{"compound": "YSc2In2N5", "space_group": "C2/m", "system": "(100) surface, 4.7 Å film", "method": "PBE", "remark": "doubtful: it includes the strain energy of another functional's geometry", "surface energy σ [J m-2]": 2.11}